DFT results

cadmium selenide [P6_3mc, no. 186], He on an interstitial site at the deformation-type I2 stacking fault on (0001), net charge 0 e by HSE06 on r2SCAN geometries (VASP) (remark: not checked against measurements) -> ΔE_seg, most favourable site in the fault, negative values favouring segregation 0.120 eV
zirconium nitride [Fm-3m, no. 225], Cu dopant at an Zr lattice site, cation-plane coherent TB on (111), by DFT (r2SCAN) (remark: not checked against measurements; the reference site may not be converged; a lower structure may be missing) -> segregation energy at the site closest to the fault plane (negative = bound) 0.766 eV, E_seg at the most stable site near the fault, negative for binding 0.075 eV, Δγ per 1% of sites (dilute random solution estimate) 15.1 mJ/m²
AlN [F-43m], interstitial Li at the intrinsic stacking fault on (111), charge +1 by HSE06 on r2SCAN geometries (VASP) (remark: not checked against measurements; uncertain by about 0.02 eV from the potential step across the fault) -> minimum segregation energy over sites in the planar fault, for the side of the polar fault on which the defect has the lower energy, negative if bound to the fault 0.511 eV, dopant segregation energy at the most favorable site near the fault, taken from the side of the polar fault with the lower dopant energy, negative values meaning segregation is favored -0.003 eV
substitutional Nb impurity at a lattice site 2.2 Å beneath the (0001) surface of Ti by r2SCAN+rVV10 on rescaled rev-vdW-DF2 geometries (remark: the same calculation in rev-vdW-DF2 missed its lab check on pure metals; magnetic, but relaxed without spin; reference state: magnetic, but relaxed without spin) -> segregation energy ΔE_seg referenced to a like site 4.5 Å beneath the surface (negative values favour this site) -0.01 eV
silicon [Fd-3m, no. 227], Li interstitial at the (111) coherent twin boundary, net charge +1 e by HSE06 on r2SCAN geometries (VASP) (remark: not checked against measurements) -> ΔE_seg, most favourable site in the fault, negative values favouring segregation -0.118 eV
platinum [Fm-3m, no. 225], Os_Pt at the (111) CTB by DFT (r2SCAN) (remark: not checked against measurements; the reference site may not be converged) -> segregation energy at the site closest to the fault plane (negative = bound) -0.029 eV
ruthenium [Fm-3m, no. 225], S_Ru at the (111) intrinsic stacking fault by PBEsol on rescaled r2SCAN geometries (VASP) (remark: not checked against measurements; the reference site may not be converged; a lower structure may be missing) -> segregation energy at the site closest to the fault plane (negative = bound) 0.445 eV, E_seg at the most stable site near the fault, negative for binding -0.025 eV
carbon [Fd-3m, no. 227], Na interstitial at the (111) ISF, net charge +1 e by PBEsol on rescaled r2SCAN geometries (VASP) (remark: not checked against measurements) -> ΔE_seg, most favourable site in the fault, negative values favouring segregation -3.046 eV
In in place of one N atom 0.8 Å below the N-terminated ε-TaN(10-11) surface, In relaxes off the site by rev-vdW-DF2 (remark: this method missed its lab check on pure metals; reference state: metastable, as a structure with a displaced host atom lies over 1 eV lower) -> segregation energy ΔE_seg referenced to a like site 4.8 Å beneath the surface (negative values favour this site) -9.20 eV
zinc sulfide [F-43m, no. 216], Cu interstitial at the (111) ISF, net charge +1 e by HSE06 on r2SCAN geometries (remark: not checked against measurements) -> minimum segregation energy over sites in the planar fault, for the side of the polar fault on which the defect has the lower energy, negative if bound to the fault 0.181 eV, dopant segregation energy at the most favorable site near the fault, taken from the side of the polar fault with the lower dopant energy, negative values meaning segregation is favored -0.007 eV
single N_Sc defect 2.6 Å beneath the Sc-terminated ScSi(010) surface, b > a > c, N off-site after relaxation by BEEF-vdW on rescaled rev-vdW-DF2 geometries (remark: the same calculation in rev-vdW-DF2 missed its lab check on pure metals; reference state: run without spin, though it may be magnetic; reference state: metastable, as the impurity lies lower away from the site) -> segregation energy ΔE_seg referenced to a like site 4.8 Å beneath the surface (negative values favour this site) -0.29 eV
gallium arsenide [F-43m, no. 216], Fe substituting for Ga at the (110) antiphase boundary, after a lateral shift from the ideal structure, charge state 0 by DFT (r2SCAN) (remark: not checked against measurements; an electronic state is unsure; the guest's magnetic state differs between sites) -> segregation energy at the site closest to the fault plane (negative = bound) 0.121 eV